formula  space group  system  theory  remark  result
4H-SiC  -  vanadium incorporated on the Si sublattice paired with a C self-interstitial, polytype 4H, total charge Q = +1, local symmetry C_3v  RPBE at r2SCAN's lattice  the ground state's spin is unsure  bond length C-C (at the defect) 1.335 Å
Mg-doped SiGe (F-43m, 7.3×10²⁰ cm⁻³, 3.12% of Ge sites substituted)  -  chemically ordered alloy, periodic neutral impurities, r2SCAN lattice of the undoped host, spin-orbit coupling neglected  LAK on r2SCAN geometries  not checked against measurements; its carriers are neither clearly free nor bound  shift of the conduction band edge on doping (aligned at the host's cores) 0.071 eV; spectral weight kept by the conduction band edge 96 %; share of the conduction band edge on Mg 0.3 %; spin splitting of the conduction band edge (minority minus majority) 0.018 eV
ordered Hf₀.₅Zr₀.₅O₂  Pc, No. 7  Y incorporated on the Zr sublattice paired with an O-site vacancy, O site, CN = 1 Hf + 2 Zr, ⟨d⟩ = 2.11 Å, M = 1 μB (q = 0) and 0 μB (q = -1), metastable geometry for q = -1  DD-r2SCAN  the pair isn't bound at some charges; such barriers missed their lab check, and real ones can be far lower  classical capture barrier from the configuration-coordinate curves (electron capture at charge 0) 0.11 eV; Marcus capture barrier (electron capture at charge 0) 0.09 eV
monoclinic Ga₂O₃  -  C incorporated on the O sublattice paired with an interstitial H atom, on O bonded to 3 Ga at 1.91 Å on average, magnetization 1 μB per cell at charge +2 and 0 μB per cell at charge +1, not the lowest-energy form at charge +1  DD-r2SCAN  it has rearranged away from the named sites; one charge is never the lowest (negative U); the host also self-traps holes; such values missed their lab check  emission width at 0 K (hole capture at charge +1) 0.50 eV
layered hexagonal (held flat) Al0.75Sc0.25N with Ca on 4.17% of the cation sites and Si on 4.17% of the cation sites  -  stress-free, one quasi-random Al32Sc12Si2Ca2N48 cell  r2SCAN+rVV10  not checked against measurements  energy relative to the wurtzite phase 133.2 meV per formula unit
diamond cubic Si  Fd3̄m, No. 227  Pt substitutional paired with a Sb substitutional, spin-1/2 center with charge 0, near-Cs symmetry  DD-PBE0 on HSE06 geometries  -  net spin on all the Pt atoms 0.22 electrons; net spin on all the Sb atoms 0.02 electrons; net spin on all the Si atoms 0.77 electrons
defect complex of N_O and H near the interface of amorphous Al₂O₃ on amorphous In₃GaZn₂O₈  -  distance from interface 1 into the amorphous In₃GaZn₂O₈: 0.1 Å  r2SCAN  one site in one model; a metastable level in HSE06; the glass itself may hold the carrier; the passivant doesn't stay bonded at the defect; includes a wider rearrangement of the stack; its depth differs with its charge; the same calculation in HSE06 missed its lab check  transition level above valence band of amorphous In3GaZn2O8 (+5/+4) 1.04 eV
dissociative step H₂* → 2 H* on the Rh(211) slab precovered to 2.2 hfac nm⁻²  -  1.78 nm² cell, hfac: hexafluoroacetylacetonate  r2SCAN+rVV10//rev-vdW-DF2  the same calculation in rev-vdW-DF2 missed its lab check on clean surfaces' barriers; it may split as it lands; the search may have missed a lower arrangement of the layer; the slab's lower magnetic state isn't used  activation barrier from the adsorbed reactant 0.01 eV
homogeneous gas reaction in which Zr(CH₃)₂Cl₂ and Al(CH₃)₃ swap ligands to yield Zr(CH₃)₃Cl and Al(CH₃)₂Cl  -  -  ωB97X-D3(BJ)  -  reaction entropy at 298 K and 1 bar 12.1 J/(mol K); zero-point contribution to the reaction enthalpy -2.7 kJ/mol
a bilayer of α-In2Se3-type Al2Se3 (fourfold side up) on α-In2Se3-type Al2Se3 (fourfold side down) sliding from AbBcA BcAaB to AbBcA CaBbC stacking  -  sites lettered from the bottom, anions in capitals  rev-vdW-DF2  not checked against measurements; sensitive to the choice of valence shells; a change to the β form may be easier than sliding  sliding barrier (out of AbBcA BcAaB stacking) 21.17 meV per unit cell; sliding barrier per area (out of AbBcA BcAaB stacking) 1.724 meV/Å²; sliding barrier (out of AbBcA CaBbC stacking) 10.59 meV per unit cell
amorphous Si2N2O with 1.7 NH2, 3.4 OH and 3.4 NH per nm²  -  etch step (*O)SiF3 + H2O(g) → *OH + SiF3(OH)(g) (H2O breaking the last Si-O back bond; once the site has reacted with 2 HF; the site also has a dative bond to *NH2), at the Si that starts bonded to F at 1.64, F at 1.64, F at 1.67, N at 1.74 and O at 1.77 Å, whose 1.77 Å bond breaks, 1.18 nm² cell  RPBE//r2SCAN+rVV10  not checked against measurements; one patch of a glass that a learned potential made; one site of one small amorphous model; the reference surface relaxed to a lower form; the surface is metastable, as it has a lower form  adsorption energy before reaction (negative if bound) -0.30 eV; reaction energy (from the separated reactants to the separated products, at the best site found) -0.95 eV
C  Fd3̄m, No. 227  Ge substitutional paired with a Mg substitutional, spin state with total moment 1 μB for defect charge -1 and 0 μB for defect charge -2  HSE06  it has rearranged away from the named sites; the pair isn't bound at some charges; such barriers missed their lab check, and real ones can be far lower  classical capture barrier from the configuration-coordinate curves (electron capture at charge -1) 0.00 eV; Marcus capture barrier (electron capture at charge -1) 0.00 eV
bare Au(111)  -  Si atom (in C3H9Si; bonded to 3 C, and to Au of the surface) of the adsorbed product of the step SiMe3(NMe2) → SiMe3* + NMe2*, coverage 0.86 per nm²  r2SCAN ΔSCF on r2SCAN+rVV10 geometries  not checked against measurements; the real surface's full reconstruction is left out; the product may have lower forms  core-level Si 2p3/2 binding-energy shift (relative to Si bonded to N and 3 C in gaseous SiMe3(NMe2), after adding the adsorbate-free surface's work function) -1.26 eV; initial-state part of the Si 2p3/2 shift (relative to Si bonded to N and 3 C in gaseous SiMe3(NMe2), after adding the adsorbate-free surface's work function) 1.50 eV; final-state (screening) part of the Si 2p3/2 shift (relative to Si bonded to N and 3 C in gaseous SiMe3(NMe2), after adding the adsorbate-free surface's work function) -2.76 eV
Sn at the (11-24)[1-100] symmetric tilt grain boundary in hcp Ru  -  substituting for Ru 1.2 Å from the boundary plane, one solute atom per 0.65 nm²  r2SCAN  this method missed its lab check  segregation energy from a substitutional site in bulk Ru (negative if bound) -0.57 eV
non-crystalline InGaZnO₄ carrying 6.9 OH per nm² of surface  -  N atom (bonded to 3 C, and to Zn of the surface) of intact adsorbed (3-dimethylaminopropyl)dimethylindium, adsorbate coverage of 0.86 per nm²  r2SCAN ΔSCF on r2SCAN+rVV10 geometries  not checked against measurements; one small patch, and a learned potential made the glass; the surface is metastable, as it has a lower form; partly dissociated, with a bond stretched by over 18%; a bond of the surface opens  core-level N 1s binding-energy shift (relative to N bonded to 3 C and In in gaseous InMe2(dmp)) -0.64 eV; initial-state part of the N 1s shift (relative to N bonded to 3 C and In in gaseous InMe2(dmp)) 0.41 eV; final-state (screening) part of the N 1s shift (relative to N bonded to 3 C and In in gaseous InMe2(dmp)) -1.05 eV
bare InAs(110) surface  -  band of the symmetric Si-C stretch of CH3 bonded to Si (one mode per cell) at the reacting site after the step SiMe3(NMe2) → SiMe3* + NMe2*, cell area 1.6 nm²  PBEsol  the product may have lower forms  harmonic wavenumber 611 cm-1